{"compound": "N_O + F near the interface of amorphous HfO2 on amorphous In2O3", "system": "0.6 Å into the amorphous In2O3 from interface 1", "method": "HSE06", "remark": "one site in one model; includes a wider rearrangement of the stack; an unsure charge correction; the defect moves or rebonds away from this site; its depth differs with its charge; not checked against measurements", "energy to release F to an interstitial site 5.8 Å into amorphous In2O3, Fermi level at the VBM of amorphous In2O3 [eV]": 0.89, "E_b (positive if bound) vs. interstitial F 5.8 Å into amorphous In2O3, E_F at mid-gap of amorphous In2O3 [eV]": 0.89, "binding energy (positive if bound) relative to interstitial F 5.8 Å into the amorphous In2O3, Fermi level at the CBM of amorphous In2O3 [eV]": 0.89}